BeHgS2 (Pmn21) by DFT (PBEsol) (remark: doubtful) → mean clamped-ion dielectric constant 7.548, isotropically averaged refractive index n(λ → ∞) 2.747
I1 O6 Pt1 Rb1(11-20) surface (P312), 5.2 Å slab by HSE06 hybrid DFT → computed E_g 2.89 eV
barium titanate (BaTiO3) (C222_1), Lu dopant on a Ba site (LuBa) (site 1 of 2), 1 out of 6 by mBEEF → computed width of the largest electronic gap close to E_F 2.532 eV, computed HOMO-LUMO gap 0.000 eV; vs measured: undoped BaTiO3 (P4mm): band gap = 3.1 eV (bulk)
ordered In0.875Al0.125Sb (Amm2), neutral native In interstitial (In_{i}), 32-atom supercell, referenced to the pure elements by AM05 (remark: doubtful: it includes the strain energy of another functional's geometry) → E_form 1.64 eV